Calculated properties

At the r2SCAN level, a PdPt2(101) slab in I4/mmm (Pd termination above Pt) shows an E_vac − EF of 4.97 eV.

At the r2SCAN level, a Ti4C3O(01-12) slab in R-3m (a half-occupied layer of Ti termination above a half-occupied layer of C, a half-occupied layer of Ti and CO) shows an E_vac − EF of 3.58 eV.

At the r2SCAN level, a BaRh2GaGe(001) slab in I4mm (a half-occupied layer of Ba termination above Ge) shows an E_vac − EF of 1.37 eV.

According to r2SCAN+rVV10, the (001) surface of KEuCu2Te4 in P4mm (ending in half a plane of K over Te) has an E_vac − EF of 2.69 eV.

According to r2SCAN, a ScRh2Ge(001) slab in I4/mmm (a half-occupied layer of ScGe termination above 2 Rh) has an E_vac − EF of 3.28 eV.

At the r2SCAN level, a Ba3CaZn2(101) slab in P4mm (BaCa termination above Ba) shows an E_vac − EF of 2.66 eV.

According to r2SCAN, a Sr2PtGa3(10-10) slab in P-6m2 (a half-occupied layer of Ga termination above Pt (out of PtGa) and 2 Sr) has an E_vac − EF of 3.80 eV.

According to r2SCAN, the (10-11) surface of Zr3Pd4 in R-3 (ending in Pd over Zr2Pd) has an E_vac − EF of 4.15 eV.

According to r2SCAN, an Y6As3PSe2(001) slab in C2/m (a half-occupied layer of As termination above Y and Se) has an E_vac − EF of 3.42 eV.

At the r2SCAN level, the (10-10) surface of Li2Pt in P6/mmm (ending in Li over Pt) shows an E_vac − EF of 2.70 eV.

At the r2SCAN level, a Sr2Pt4Al3Sn(001) slab in P-4m2 (Sr termination above Pt) shows an E_vac − EF of 2.02 eV.

According to r2SCAN+rVV10, a Cu2CdSnTe2S2(111) slab in Fmm2 (a half-occupied layer of S termination above Cu) has an E_vac − EF of 5.53 eV.